Computed values

1L SiGeSeTe (SnS-type, top Si/Se, bottom Ge/Te), relaxed from a polar initial structure by r²SCAN+rVV10 (remark: not checked against measurements; another form is lower than the polar one) → d(Ge–Se) for 5-fold coordinated Ge 2.51 Å, shortest Ge–Te bond length for 5-coordinate Ge 2.73 Å, largest Ge–Te interatomic distance for Ge with 5 neighbours 3.37 Å, shortest Si–Se bond length for 5-coordinate Si 2.53 Å, largest Si–Se interatomic distance for Si with 5 neighbours 3.62 Å, d(Si–Te) for 5-fold coordinated Si 2.67 Å